First-principles data

- antipolar orthorhombic Pbca ZrO2 with an iron cation fraction of 12.5% and a compensating oxygen-vacancy concentration of 3.12% of O sites, unstressed, disorder represented by a single Zr28Fe4O62 quasirandom cell: PBEsol (remark: not checked against measurements) energy relative to the polar Pca21 phase 10.1 meV per formula unit
- SOCl2 on fluorinated monoclinic HfO2(-111) with 18.3 F/nm², molecularly adsorbed at 0.76 per nm²: r2SCAN+rVV10 (remark: not checked against measurements; the surface is metastable, as it has a lower form; a bond of the surface opens) adsorption energy (negative if bound) -0.78 eV